Calculated properties

crystal, system, theory, remark, mean length of the stretching bonds [Å], Cartesian force constant between the bond's two atoms (along the bond) [eV/Å²], hydrogen-bond length from H to O [Å]
α-cristobalite SiO2(101) surface with 4.9 single silanol groups per nm², "band of the O-H stretch of hydrogen-bonded OH bonded to Al and Si (one mode per cell) at the reacting site after the step Al-O-H* + Hf(NMe2)4 → Al-O-Hf(NMe2)3* + HNMe2 (earlier: AlMe3 monomer binds at O-H and loses Me as CH4, then H2O replaces the grafted group's Me with OH, releasing CH4 (twice)), slab model with a cell area of 1.6 nm²", r2SCAN+rVV10, the product may have lower forms, 0.988, 39.1, 2.07